First-principles data

Calculations on the reaction Mo(CO)2(NO)* + H2 → Mo(CO)(NO)(H2)* + CO on methylated amorphous SiO2 (a model of SiOCH), with 2.8 Si-CH3 and 1.4 OH per nm², carrying the product of O-H* + Mo(MeCp)(CO)2(NO) → O-Mo(CO)2(NO)* + MeCpH (1.45 nm² cell) with rev-vdW-DF2//r²SCAN+rVV10 (remark: not checked against measurements; a lower path may exist; one patch of a glass that a learned potential made; the slab may have a lower form) yield an activation barrier (from the adsorbed state) of 1.91 eV and a transition-state energy (relative to the separated reactants) of 1.89 eV. Calculations on the reaction MoCl5 → MoCl4* + Cl* at a full inhibitor layer of 3-hexyne (bound by hexyne + H* → C6H11*; 2.8 per nm²) on w-CoO(0001) with a bridging OH density of 5.7 × 10¹⁴ cm⁻² (Co native oxide model) (1.40 nm² cell) with HSE06-D3(BJ)//r²SCAN+rVV10 (remark: not checked against measurements; from a constrained structure, not a true saddle; its electronic state is in doubt; the adsorbed precursor is ionized, so this holds only at about one per cell) yield an activation barrier (from the adsorbed state) of 1.29 eV. With optB88-vdW//r²SCAN+rVV10, we obtain for the reaction O-H* + HfCl4 → O-HfCl3* + HCl on Si0.5Ge0.5(100) whose mixed Si-Ge dimers bear OH on Si and H on Ge, on alternating sides of the row (1.22 nm² cell) (remark: r2SCAN+rVV10 missed its lab check on barriers; one random arrangement of the alloy) an activation barrier (from the adsorbed state) of 0.69 eV and a transition-state energy (relative to the separated reactants) of -0.53 eV. With optB88-vdW//r²SCAN+rVV10, we obtain for the reaction Hf(MeCp)2Me(OMe) → Hf(MeCp)2(OMe)* + Me* (Hf(MeCp)2Me(OMe) = methoxo(methyl)bis(methylcyclopentadienyl)hafnium) on amorphous Al2O3 with 7.2 × 10¹⁴ F atoms/cm² (2.22 nm² cell) (remark: r2SCAN+rVV10 missed its lab check on barriers; a lower path may exist; a structure isn't fully relaxed; one patch of a glass that a learned potential made; the slab has a lower form) an activation barrier (from the adsorbed state) of 1.71 eV and a transition-state energy (relative to the separated reactants) of -0.65 eV. Calculations on the reaction MoF6 → MoF6* (between the inhibitors) at a full inhibitor layer of butanal (bound by butanal → C4H7O* + ½ H2; 5.9 per nm²), less one molecule per cell, on clean (110) surface of molybdenum (1.54 nm² cell) with optB88-vdW//r²SCAN+rVV10 (remark: not checked against measurements; the adsorbed precursor is ionized, so this holds only at about one per cell; the top may be a constrained point on the way into the layer) yield an activation barrier (from the adsorbed state) of 0.64 eV. Calculations on the reaction C2H5O* → C2H4O + H* at a full inhibitor layer of ethanol (bound by EtOH → C2H5O* + ½ H2; 6.7 per nm²) on pristine TiN(100) (1.78 nm² cell) with rev-vdW-DF2//r²SCAN+rVV10 (remark: r2SCAN+rVV10 missed its lab check on layers' densities and losses; a structure isn't fully relaxed; an approximate top, which may be no true saddle; the reference surface relaxed to a lower form; the saddle may be that of another motion) yield an activation barrier of 2.77 eV. With rev-vdW-DF2//r²SCAN+rVV10, we obtain for the reaction HfCpCl3 → HfCl3* + C5H5* (HfCpCl3 = trichloro(cyclopentadienyl)hafnium) on bare Co(0001) (0.84 nm² cell) (remark: r2SCAN+rVV10 missed its lab check on barriers; from a constrained structure, not a true saddle) an activation barrier (from the adsorbed state) of 0.79 eV and a transition-state energy (relative to the separated reactants) of -0.94 eV. With optB88-vdW//r²SCAN+rVV10, we obtain for the reaction PH2(tBu) → PH2* + tBu* (PH2(tBu) = (tert-butyl)phosphine) on Ge(100)-(2×1), with one H on each dimer atom (1.28 nm² cell) (remark: r2SCAN+rVV10 missed its lab check on barriers; a higher saddle may lie on the way; a lower path may exist) an activation barrier (from the adsorbed state) of 3.14 eV and a transition-state energy (relative to the separated reactants) of 2.71 eV. With HSE06-D3(BJ)//r²SCAN+rVV10, we obtain for the reaction O-H* + Ru(PhEt)(Et-chd) → O-Ru(PhEt)(Et-chd·H)* (Ru(PhEt)(Et-chd) = (1-ethyl-1,4-cyclohexadiene)(ethylbenzene)ruthenium) on 4H-SiC(0001), with one OH on each top Si atom (0.98 nm² cell) (remark: r2SCAN+rVV10 missed its lab check on barriers; a lower path may exist; crowded by its periodic images; on the hexagonally stacked one of this polytype's two terraces) an activation barrier (from the adsorbed state) of 2.12 eV and a transition-state energy (relative to the separated reactants) of 1.19 eV. Calculations on the reaction Cl* + Hf(MeCp)2Me(OMe) → Me* + Hf(MeCp)2Cl(OMe) (Hf(MeCp)2Me(OMe) = methoxo(methyl)bis(methylcyclopentadienyl)hafnium) on Si(100)-(2×1):Cl with one Cl per dimer atom (1.18 nm² cell) with HSE06-D3(BJ)//r²SCAN+rVV10 (remark: r2SCAN+rVV10 missed its lab check on barriers; a lower path may exist; the saddle covers only part of the step) yield an activation barrier (from the adsorbed state) of 0.69 eV and a transition-state energy (relative to the separated reactants) of 0.00 eV. With optB88-vdW//r²SCAN+rVV10, we obtain for the reaction O-[C4H12NSi]* + MoCl5 → O-MoCl4* + [C4H12NSi]Cl at a full inhibitor layer of bis(dimethylamino)dimethylsilane (bound by SiMe2(NMe2)2 + H* → SiC4H12N* + C2H7N; 2.0 per nm²) on amorphous MoO3 with 4.1 OH per nm² (a model of molybdenum's native oxide) (1.46 nm² cell) (remark: not checked against measurements; a structure isn't fully relaxed; one patch of a glass that a learned potential made) an activation barrier (from the adsorbed state) of 0.79 eV. With ωB97M-V//r²SCAN+rVV10, we obtain for the reaction O-H* + Hf(OtBu)4 → O-Hf(OtBu)3* + tBuOH (Hf(OtBu)4 = tetrakis(tert-butoxo)hafnium) at a full inhibitor layer of (dimethylamino)trimethylsilane (bound by SiMe3(NMe2) + H* → SiC3H9* + C2H7N; 2.5 per nm²) on non-crystalline HfO2 with 6.7 surface OH groups per square nanometer (1.19 nm² cell) (remark: not checked against measurements; a surface atom is drawn up, over an unknown barrier; an unconfirmed saddle; crowded by its periodic images; one patch of a glass that a learned potential made; the top may be a constrained point on the way into the layer) an activation barrier (from the adsorbed state) of 1.48 eV. With rev-vdW-DF2//r²SCAN+rVV10, we obtain for the reaction Hf(NMe2)4 → Hf(NMe2)3* + NMe2* (Hf(NMe2)4 = tetrakis(dimethylamido)hafnium) at a full inhibitor layer of aniline (bound by aniline → C6H6N* + ½ H2; 3.3 per nm²) on clean (10-10) surface of ruthenium (0.92 nm² cell) (remark: not checked against measurements; crowded by its periodic images; its electronic state is in doubt; r2SCAN+rVV10's magnetism here may be an artefact; the inhibitors move aside, over an unknown barrier) an activation barrier (from the adsorbed state) of 2.95 eV. Calculations on the reaction Ru(chd)(CO)3 → RuC9H8O3* (in which its C bonds to the surface's N; Ru(chd)(CO)3 = tricarbonyl(1,3-cyclohexadiene)ruthenium) on distorted bare cubic TaN(100) surface (1.54 nm² cell) with r²SCAN+rVV10 (remark: this method missed its lab check on barriers; a structure isn't fully relaxed; the ideal slab's distortion is peculiar to this cell) yield an activation barrier (from the adsorbed state) of 1.21 eV and a transition-state energy (relative to the separated reactants) of -2.07 eV. With ωB97M-V//r²SCAN+rVV10, we obtain for the reaction Ru(cymene)(chd·H)* + H2 → RuH(cymene)* + chd·H2 on β-Si3N4(0001) with 6.0 OH and 6.0 NH per nm², carrying the product of O-H* + Ru(cymene)(chd) → O-Ru(cymene)(chd·H)* (1.50 nm² cell) (remark: not checked against measurements; a lower path may exist; the saddle may be that of another motion; the slab has a lower form) an activation barrier (from the adsorbed state) of 0.66 eV and a transition-state energy (relative to the separated reactants) of 0.55 eV. Calculations on the reaction C4H9S* → C4H8 + SH* at a full inhibitor layer of butanethiol (bound by BuSH + OH* → C4H9S* + H2O; 5.5 per nm²) on wurtzite-phase ZnO(0001) hydroxylated to a coverage of 5.6 bridge-bonded OH per nm² (1.44 nm² cell) with HSE06-D3(BJ)//r²SCAN+rVV10 (remark: r2SCAN+rVV10 missed its lab check on layers' densities and losses; the polar slab has an unscreened field) yield an activation barrier of 2.94 eV, a reaction energy (to the adsorbed products) of 1.03 eV, a reaction energy (to the separated products) of 1.44 eV and a desorption energy of the gaseous product of 0.41 eV. With r²SCAN+rVV10, we obtain for the reaction Mo(C6H6)2 → C12H11Mo* + H* (by C-H scission) at a full inhibitor layer of aniline (bound by aniline → C6H6N* + ½ H2; 2.7 per nm²) on clean (110) surface of tungsten (1.48 nm² cell) (remark: not checked against measurements; the inhibitors move aside, over an unknown barrier) an activation barrier (from the adsorbed state) of 1.25 eV. Calculations on the reaction C4H9S* → C4H8 + SH* at a full inhibitor layer of butanethiol (bound by BuSH → C4H9S* + H*; 5.1 per nm²) on bare C54 TiSi2(001) surface (1.57 nm² cell) with rev-vdW-DF2//r²SCAN+rVV10 (remark: r2SCAN+rVV10 missed its lab check on layers' densities and losses; the slab has a lower form) yield an activation barrier of 1.62 eV, a reaction energy (to the adsorbed products) of 1.04 eV, a reaction energy (to the separated products) of 1.48 eV and a desorption energy of the gaseous product of 0.44 eV. Calculations on the reaction O-H* + Ru(PhEt)(Et-chd) → O-Ru(Et-chd)(PhEt·H)* (Ru(PhEt)(Et-chd) = (1-ethyl-1,4-cyclohexadiene)(ethylbenzene)ruthenium) on a-Si2N2O surface with 1.7 NH2 nm⁻², 3.4 OH nm⁻² and 3.4 NH nm⁻² (1.18 nm² cell) with rev-vdW-DF2//r²SCAN+rVV10 (remark: r2SCAN+rVV10 missed its lab check on barriers; a higher saddle may lie on the way; a lower path may exist; an unconfirmed saddle; crowded by its periodic images; its edge-sharing tetrahedra may be unusually reactive; one patch of a glass that a learned potential made; the slab has a lower form) yield an activation barrier (from the adsorbed state) of 1.51 eV and a transition-state energy (relative to the separated reactants) of 0.67 eV. With r²SCAN+rVV10, we obtain for the reaction O-H* + MoCl5 → O-MoCl4* + HCl at a full inhibitor layer of butanal (bound by butanal + H* → C4H9O*; 3.0 per nm²) on hydroxylated monoclinic ZrO2(-111), with 4.5 bridging OH per nm² (1.33 nm² cell) (remark: not checked against measurements; from a constrained structure, not a true saddle) an activation barrier (from the adsorbed state) of 0.62 eV. Calculations on the reaction Mo(CO)2(NO)* + H2 → MoH(CO)2(NO)* + H* (with that H on an atom that held the fragment) on amorphous TiO2 with 4.1 OH per nm², carrying the product of O-H* + Mo(MeCp)(CO)2(NO) → O-Mo(CO)2(NO)* + MeCpH (1.46 nm² cell) with optB88-vdW//r²SCAN+rVV10 (remark: not checked against measurements; one patch of a glass that a learned potential made) yield an activation barrier (from the adsorbed state) of 1.03 eV, a transition-state energy (relative to the separated reactants) of 0.69 eV and a reaction energy (from the separated reactants to the adsorbed products) of -0.20 eV. With rev-vdW-DF2//r²SCAN+rVV10, we obtain for the reaction Ru(EtCp)2 → C14H17Ru* + H* (by C-H scission; Ru(EtCp)2 = bis(ethylcyclopentadienyl)ruthenium) on pristine NiAl(110) (0.92 nm² cell) (remark: r2SCAN+rVV10 missed its lab check on barriers; crowded by its periodic images) an activation barrier (from the adsorbed state) of 0.88 eV and a transition-state energy (relative to the separated reactants) of 0.02 eV. With optB88-vdW//r²SCAN+rVV10, we obtain for the reaction C3H7O* → C3H6O + H* at a full inhibitor layer of isopropanol (bound by iPrOH → C3H7O* + ½ H2; 3.4 per nm²) on clean (111) surface of copper (1.48 nm² cell) (remark: r2SCAN+rVV10 missed its lab check on layers' densities and losses) an activation barrier of 1.17 eV, a reaction energy (to the adsorbed products) of 0.51 eV, a reaction energy (to the separated products) of 1.04 eV and a desorption energy of the gaseous product of 0.53 eV. Calculations on the reaction Ru(tmm)(CO)3 → Ru(tmm)(CO)2* + CO (Ru(tmm)(CO)3 = tricarbonyl(trimethylenemethane)ruthenium) on hydroxylated rutile SnO2 (110) slab with 4.7 terminal OH/nm² and 4.7 bridging OH/nm² (1.29 nm² cell) with optB88-vdW//r²SCAN+rVV10 (remark: r2SCAN+rVV10 missed its lab check on barriers; sensitive to the slab's thickness) yield an activation barrier (from the adsorbed state) of 1.52 eV and a transition-state energy (relative to the separated reactants) of 0.89 eV. Calculations on the reaction Ru(EtCp)(dmpd) → C14H19Ru* + H* (by C-H scission; Ru(EtCp)(dmpd) = (2,4-dimethylpentadienyl)(ethylcyclopentadienyl)ruthenium) on W native oxide, modeled as a-WO3 with 4.1 OH/nm² (1.46 nm² cell) with optB88-vdW//r²SCAN+rVV10 (remark: r2SCAN+rVV10 missed its lab check on barriers; from a constrained structure, not a true saddle; one patch of a glass that a learned potential made) yield an activation barrier (from the adsorbed state) of 2.07 eV and a transition-state energy (relative to the separated reactants) of 0.87 eV.